First-principles data

* Li3ZnInGe2 in R3m: HSE06 calculated least direct gap 0.36 eV
* LiCr2BO8 in P-4: HSE06 calculated least direct gap 4.11 eV
* Li4O(O2) in R-3m: HSE06 calculated least direct gap 5.26 eV
* NiCN<sub>2</sub> (nickel carbodiimide) in P6<sub>3</sub>/mmc, #194: HSE06 calculated least direct gap 3.64 eV
* calcium beryllium hydride CaBeH<sub>4</sub> in I4<sub>1</sub>/a, #88: HSE06 calculated least direct gap 4.65 eV
* beryllium indium iridium sulfide Be<sub>4</sub>In<sub>5</sub>Ir<sub>3</sub>S<sub>16</sub> in R-3m, #166: r2SCANh calculated least direct gap 2.13 eV, calculated band gap with spin-orbit coupling 1.91 eV, density 5.50 g/cm³, energy above competing phases 96 meV/atom
* CaMnTc2O6 in R3: r2SCAN+U calculated least direct gap 1.56 eV
* RuVO<sub>2</sub>F<sub>6</sub> in P2<sub>1</sub>, #4: r2SCAN+U calculated least direct gap 1.31 eV
* calcium tantalum molybdenum oxide Ca<sub>2</sub>TaMoO<sub>6</sub> in P2<sub>1</sub>/c, #14: r2SCAN calculated least direct gap 1.37 eV
* NaF (sodium fluoride) in R3m, #160: HSE06 calculated least direct gap 8.19 eV, density 2.77 g/cm³, energy above competing phases 49 meV/atom; vs expt.: NaF (NaCl structure, Fm-3m): band gap = 11.6 eV; NaF (villiaumite, Fm-3m): density = 2.78 g/cm³
* NaMgF3 in Cmcm: HSE06 calculated least direct gap 9.36 eV
* mercury rhodium tantalum oxide Hg<sub>2</sub>RhTaO<sub>6</sub> in C2/m, #12: HSE06 calculated least direct gap 2.38 eV